DFT-r2SCAN gives an O atom (bonded to 1 Ga and 3 Zn; 1.71 Å from the defect) at interstitial H (charge +1; as a hydroxyl; nearest metals Ga at 2.3 Å, Zn at 2.5 Å, Zn at 2.6 Å, Ga at 2.6 Å and Zn at 2.8 Å) in a-InGaZnO4 (cooling rate 270 K/ps) (remark: such values missed their lab check; a learned potential made the glass; includes a lasting rearrangement of the glass) a ¹⁷O C_Q of -1.57 MHz and an EFG tensor asymmetry of 0.39.